Simulation summary

hexagonal rhenium diboride (No. 194) by LDA -> near-Fermi-level density of states (DOS, window half-width ≈ 0.4 eV) 0.223 states/eV per atom
Cd3SSe2 (No. 164), neutral vacant S site, calculated in a cell of 24 atoms by PBE -> near-Fermi-level density of states (DOS, window half-width ≈ 0.4 eV) 0.143 states/eV per atom